DFT results

[MACE-MPA-0 (machine-learned potential)] HfSc4N4(10-11) slab [R-3m, No. 166], 8.2 Å film: surface energy = 2.05 J/m2
[rVV10] PdSe2 [P21/c, No. 14], Pt_{Pd}, 1 in 12: lattice constant a = 4.256 Å, lattice constant b = 5.866 Å, lattice constant c = 6.013 Å, mean distance from the doped site to its 4 nearest neighbours = 2.495 Å, change in volume per atom = 0.296 %
[r²SCAN] Au2Bi3 [P63/mmc], (0001) surface, 6.7 Å film: mean distance to the nearest neighbour = 2.959 Å, distance between the film's outermost nuclei = 4.598 Å, shortest distance between two atoms = 2.903 Å
[HSE06] Ru5V3(100) slab [Pbam, No. 55], 7.8 Å film: density of states within about 0.2 eV of the Fermi level = 0.470 states/eV per atom
[r²SCAN] pyrite-type PtO2: lattice constant a = 4.932 Å, density = 12.57 g/cm³, mean distance to the nearest neighbour = 2.016 Å, shortest distance between two atoms = 2.016 Å; vs measured: PtO2 (P-3m1): density = 10.2 g/cm³
[RS-DDH] orthorhombic perovskite CrScO3, V_{Sc}^0, 40-atom cell (remark: not the ground state): calculated widest gap near the Fermi level = 1.850 eV, calculated gap between filled and empty levels = 0.484 eV, net spin moment of the cell = 21 μB, largest spin moment on one atom = 2.446 μB
[OFR2] ZnNi3Ca2Si4 [P-4m2, No. 115], V_{Si}^0 (site 3 of 3), 30-atom cell: density of states within about 0.4 eV of the Fermi level = 0.476 states/eV per atom
[HISS] V2Ti2N [P4/mmm, No. 123]: volume = 12.8 Å³/atom
[HSE06] Al2PdPtZr2 [P-6m2, No. 187], Au_{Pd}, 1 in 6: density of states within about 0.4 eV of the Fermi level = 0.460 states/eV per atom
[r²SCAN] La8SiSb5 [I-4, No. 82], Si_{Sb}^0 (site 1 of 2), 28-atom cell (remark: doubtful: the average over energy may be far from the value at the Fermi level itself, and can even change the other way): density of states within about 0.4 eV of the Fermi level = 0.858 states/eV per atom
[r²SCAN] Pb2MgS2Se [P-3m1, No. 164], Pb_{S}^0, 24-atom cell (remark: doubtful: the moment doesn't fit the electron count, so bands are partly filled on this k-mesh): net spin moment of the cell = 1.889 μB, largest spin moment on one atom = 0.477 μB
[SevenNet-l3i5+D3(BJ) (machine-learned potential)] breyite (CaSiO3) [P-1], Sb substituting for Si (site 1 of 3), 1 in 6: substitution energy = 6.24 eV
[r²SCAN] GaMnCuS3 [P1, No. 1], Cu_{S}^0 (next to 2 Cu, 1 Ga and 1 Mn), 36-atom cell, from the pure elements: defect formation energy = 4.00 eV
[HSE12] SrIrBN [P4/nmm]: calculated band gap = 0.00 eV
[r²SCAN] Ca5Ge3 [I4/mcm, No. 140], Al_{Ge} (9-fold site), 1 in 12: density of states within about 0.4 eV of the Fermi level = 0.407 states/eV per atom
[r2SCAN+rVV10] ordered ZnSe0.5Te0.5 [P3m1, No. 156], Cl_{Te} (site 3 of 4), 1 in 12: calculated widest gap near the Fermi level = 1.101 eV, calculated gap between filled and empty levels = 0.000 eV; vs measured: undoped ZnSe0.5Te0.5 (alloy, F-43m): band gap = 2.12 eV